Computed values

| formula | space group | system | method | remark | result |
|---|---|---|---|---|---|
| MnFe3 | I4/mmm | (100) surface, 3.4 Å film | hybrid DFT (HSE06) | - | DOS near E_F (about ±0.2 eV) 0.345 states/eV per atom; DOS spin polarization near E_F -28.98 %; largest local spin magnetic moment μ_spin 4.103 μB |
| (110) Mg2AuAg surface | Fm-3m | 13.9 Å thin film | DFT (r2SCAN) | - | DOS near E_F (about ±0.2 eV) 0.310 states/eV per atom |
| AuBi | P63/mmc | (10-10) surface, 4.0 Å film | hybrid DFT (HSE06) | doubtful | WF 3.59 eV |
| (111) UGe3 surface | Pm-3m | 9.6 Å thin film | mBEEF | - | DOS near E_F (about ±0.2 eV) 1.439 states/eV per atom |
| (110) Ba5Ga surface | P4/mmm | 5.8 Å thin film | hybrid DFT (HSE06) | - | calculated energy gap 0.00 eV |
| CsVMo2O8 | - | slab model of the (10-10) surface, approximately 15 Å thick, with Cr on the outermost Mo sites | DFT-PBEsol | - | WF 4.97 eV |
| Ir3CoSi2 | Pmc2_1 | neutral antisite Co on the Ir sublattice (next to 8 Ir and 5 Si), 24-atom cell, chemical potentials of the pure elements | OFR2 | doubtful: it includes the strain energy of another functional's geometry | E_f 0.12 eV |
| (010) Sr2AlGeAs surface | P2_1/m | 12.8 Å thin film | HISS | - | electron affinity 2.73 eV |
| (001) Rh2In5 surface | C2/m | 14.3 Å thin film | DFT-PBEsol | - | WF 4.00 eV |
| Y3Au2Ge4 | C2/m | - | PET-OMat-S (machine-learned potential) | - | average volume per atom 21.6 A^3/atom |
| RhZn8 | I4/mmm | - | DFT (r2SCAN) | - | E_form -0.14 eV/atom |
| In3Al2N4As | R3m | (11-20) surface, 7.0 Å film | SCAN+rVV10 | - | electron affinity 4.61 eV |